{"compound": "Ca-substituted perovskite BaTiO3 (3 Ca on Ba sites per 8 formula units)", "system": "one quasi-random cell, stress-free, space group Pmm2, pseudocubic axes a ≤ b ≤ c, single domain at 0 K and fixed strain", "method": "LDA", "remark": "the same calculation in r2SCAN+rVV10 missed its lab check; the perovskite cell's tilts and polarity may come from its cation order; the cell is polar, so this may be a frozen ferroelectric's response", "mean static relative permittivity": 123, "static dielectric tensor component ε_aa": 163, "static dielectric constant along b": 175, "static dielectric constant along c": 30.8}
{"compound": "Ca/O co-substituted zinc-blende Al0.67Sc0.33N with cation-site Ca and anion-site O fractions of 4.17% and 4.17% respectively", "system": "zero stress, one Al30Sc16Ca2N46O2 special quasirandom structure (SQS)", "method": "HSE06 on r2SCAN+rVV10 geometries", "remark": "not checked against measurements", "ΔE relative to wurtzite [meV per formula unit]": 132.4}
{"compound": "zero-bias MIM junction of FE Hf0.5Zr0.5O2(111) (Pca2_1) with Ru(0001) on both sides", "system": "6 cation planes thick, ordered alloy, hcp Ru strained to fit the film, abrupt single-domain model, polarization counted from cubic fluorite, with 1/2 O removed and 1/2 F added for each outermost cation at its top interface, polarized away from the top interface, at the interface that the polarization points away from", "method": "r2SCAN+rVV10", "remark": "not checked against measurements", "max. height of film O above the film's terminating cation layer [Å]": 0.80}
{"compound": "polar o-phase (Pca21) Hf0.5Zr0.5O2 (011) film with 8 layers of metal ions and vacuum on both sides", "system": "polar axis c, Hf and Zr in alternate planes, with 1 × (O replaced by N on the positive face and H⁺ added on the negative face) per 37 Å² cell", "method": "HSE06 on r2SCAN+rVV10 geometries", "remark": "not checked against measurements; rough, as the bare film leaves this phase", "total-energy change from the pristine slab per charge pair introduced at the surfaces, with NH3 as reactant and H2O as product (negative = exothermic) [eV]": 2.318}
{"compound": "the gas-phase reaction AlH2(OMe) → AlH + MeOH", "method": "transition-state theory on r2SCAN-D4//PBE0-D3(BJ)", "remark": "not checked against measurements", "log10 k_uni (s⁻¹) in the high-pressure limit at 200 °C": -17.5, "log10 k_uni (s⁻¹) in the high-pressure limit at 300 °C": -12.0, "log10 k_uni (s⁻¹) in the high-pressure limit at 400 °C": -8.2}
{"compound": "cubic In2O3", "system": "Cu atom occupying an In lattice site (Cu_In), lowest formation energy configuration for each q", "method": "HSEsol", "remark": "the supercell may bias an open shell's anisotropy; not checked against measurements", "minimum principal component of the elastic dipole tensor for q = 0 (positive = expansive) [eV]": -10.4, "median of the three elastic dipole tensor eigenvalues for the defect with charge 0 (positive when the crystal tends to expand) [eV]": -10.4, "largest principal value of the elastic dipole tensor in charge state 0 (positive for lattice expansion) [eV]": -8.6}
{"compound": "Si3H8 adsorbed on the silicon-terminated (112) face of tetragonal MoSi2 already carrying 16.9 silicon adatoms per square nanometer", "system": "lateral cell area: 1.24 nm²", "method": "RPBE//rev-vdW-DF2", "remark": "the same calculation in rev-vdW-DF2 missed its lab check on clean surfaces; the surface itself rearranges; the layer rearranges into a lower form than its reference; the layer has a lower arrangement that the search missed", "E_ads (negative if bound) [eV]": 0.42, "change in adsorption energy relative to the clean surface (positive = weaker binding) [eV]": 0.14}
{"compound": "amorphous mixed oxide of indium, gallium and zinc in the atomic proportions 2:1:2", "system": "O atom (bonded to 2 In and 2 Zn at 2.02 to 2.25 Å), undefected host, quenched structure no. 2", "method": "r²SCAN", "remark": "such values missed their lab check; a learned potential made the glass; the sign means little, as η is near 1", "C_Q(¹⁷O) [MHz]": -2.42, "asymmetry η_Q of the quadrupole coupling tensor": 0.91}
{"compound": "a 2-atom Ni cluster on monolayer h-BN", "system": "unreacted with the surface", "method": "HSE06+D3(BJ)//r2SCAN+rVV10", "remark": "the same calculation in r2SCAN+rVV10 missed its lab check; the program warned about an electronic state", "energy of the heaped or upright form less the flat-lying form [eV]": -0.11}
{"compound": "amorphous InGaZnO4", "system": "In atom (neighbours O at 2.09, 2.17, 2.17, 2.23 and 2.53 Å; H at 1.86 Å; nearest metal Zn at 3.01 Å; 1.86 Å from the defect) at an O vacancy holding one H (charge +1; as H on metal; the missing O was bonded to 2 In and 1 Zn; nearest metals In at 2.1 Å, In at 2.1 Å, Zn at 2.3 Å, Ga at 2.9 Å and Zn at 3.1 Å)", "method": "r²SCAN", "remark": "not checked against measurements; a learned potential made the glass; the structure isn't a minimum in HSE06; without the cell's charged background, about 0.2 eV higher per unit of positive charge; with the core hole its sign may differ", "initial-state contribution to the In 1s binding energy shift from the average over In atoms in the defect-free film [eV]": 0.40, "initial-state In 1s core-level shift (CLS) from the same atom's binding energy in the pristine structure [eV]": 0.44}
{"compound": "bare Mo(110)", "system": "surface Mo atom (bonded to H and 10 Mo; level with the adsorbate-free surface's top heavy atom; one of 2 alike) beside the adsorbed product of the step C5H5* → C5H4* + H* (earlier: Cp is adsorbed alone), coverage 0.89 per nm²", "method": "RPBE ΔSCF on r2SCAN+rVV10 geometries", "remark": "its lab check passed, but had no case like this; the product may have lower forms", "Mo 3d5/2 core-level binding energy relative to E_F (calibrated against one experimental peak) [eV]": 227.72, "XPS chemical shift of Mo 3d5/2 from the substrate component [eV]": -0.17}
{"compound": "amorphous mixed oxide of indium, gallium and zinc in the atomic proportions 5:1:3", "system": "O atom (bonded to 2 In and 1 Zn; to 2 In and 2 Zn without the defect; 1.71 Å from the defect) at an O vacancy holding two H (charge +2; as one H on metal and a hydroxyl; the missing O was bonded to 3 In and 1 Zn; nearest metals In at 2.1 Å, In at 2.1 Å, In at 2.6 Å, Zn at 2.7 Å and In at 3.6 Å)", "method": "HSE06 on r2SCAN geometries", "remark": "such values missed their lab check; a learned potential made the glass; includes a lasting rearrangement of the glass", "C_Q(¹⁷O) [MHz]": 3.56}